Calculated properties

Ta2ZnO6 (Imm2, no. 44), (1 0 0) slab, 8.4 Å thick layer
functional: hybrid DFT (HSE06)
electron affinity: 3.05 eV